Calculated properties

Calculations on C34H32CoN6O6 (P-1) with hybrid DFT (HSE06) yield a calculated smallest valence-to-conduction band separation at the same k-point of 2.24 eV.